Computed values

formula	space group	system	method	result
Co2K2O7Si2	P-31m	-	PBE+U	volume 11.7 Å³/atom
NiAs-type titanium monoantimonide	P6_3/mmc	-	SCAN	density of states within about 0.2 eV of the Fermi level 0.822 states/eV per atom; mean Fermi velocity 2.739 10⁵ m/s
N2TaZr	P-3m1	-	DFT-r2SCAN	energy of formation -1.26 eV/atom
Hf3S5Se	P3m1	-	PET-OMat-S+D3(BJ) (machine-learned potential)	shear modulus (Hill average) 28.91 GPa; Young's modulus (Hill average) 70.52 GPa; elastic constant C11 136.0 GPa; elastic constant C12 29.31 GPa; elastic constant C13 11.19 GPa; elastic constant C33 50.43 GPa
ordered TiSi0.5Ge0.5	Pmmm	(001) plane strained biaxially by +0.5%	PBE+SOC	density of states within about 0.2 eV of the Fermi level 0.603 states/eV per atom
Co5Fe6Pt	Pmmm	-	EAM (force field)	shear modulus (Hill average) 73.83 GPa; Young's modulus (Hill average) 197.6 GPa; Poisson's ratio (Hill average) 0.339; longitudinal speed of sound in a polycrystal 5.499 km/s; transverse speed of sound in a polycrystal 2.717 km/s; elastic Debye temperature 403.3 K
Na6O8SnW	P2	+2.4% biaxial strain in (001), no Poisson relaxation	DFT-PBEsol	mean electron mass 0.72 m_e
Cu6SeTe5	P3m1	at 1.5 GPa	DFT-r2SCAN	volume 22.8 Å³/atom
Co3Ni2Si10	Immm	(001) plane strained biaxially by +1.5%	SevenNet-l3i5 (machine-learned potential)	energy relative to the unstrained cell 3.449 meV/atom; mean in-plane stress, positive in tension 2.727 GPa
NbWO5	Amm2	-	DFT-PBEsol	density of states within about 0.2 eV of the Fermi level 0.453 states/eV per atom
ordered Ta0.5Nb0.5N	P-6	+1% uniaxial deformation along [0001]	DFT-PBEsol	mean transverse strain -0.228 %
CdIn2O6Si	P-6m2	-	SevenNet-l3i5 (machine-learned potential)	volume 13.2 Å³/atom